Computed values

Q: What does r2SCAN give for rhombohedral TiSc3O6 (R3)?
A: The total magnetic moment per atom is 0.00 μ_B/atom.

Q: What does r2SCAN give for tetragonal Fe4ZrAs2 (P42/mnm)?
A: The ρ is 7.81 g/cm³, the E_hull (compound itself excluded from the hull) is 71 meV/atom, the cohesion energy is 4.65 eV atom⁻¹ and the density of states at the Fermi level is 0.57 per eV per atom.

Task: estimate the r2SCAN+D4 result for HgC4H10S2 (C2/c).
Answer: modulus of elasticity in shear 4 GPa and modulus of elasticity 11 GPa

Task: estimate the r2SCAN result for rhombohedral MgBa2C6O6N6 (0001) (R-3).
Answer: E_surf 0.39 J m-2